Simulation summary

With rev-vdW-DF2, we obtain for the bond scission of adsorbed AlHI that gives AlH* and I* on molybdenum (110) (remark: this method missed its lab check; an adsorbate has partly split) an activation energy from the adsorbed reactant of 0.02 eV. With rev-vdW-DF2, we obtain for the reaction Ru(C6H6)(chd)* → Ru(chd)* + C6H6* on Ru(0001) precovered with 5.0 O per nm² (1.59 nm² cell, chd: 1,3-cyclohexadiene) (remark: this method missed its lab check on clean surfaces' barriers; DFT didn't follow the whole path; the saddle is mainly another motion than the bond's breaking) an activation energy from the adsorbed reactant of 1.26 eV.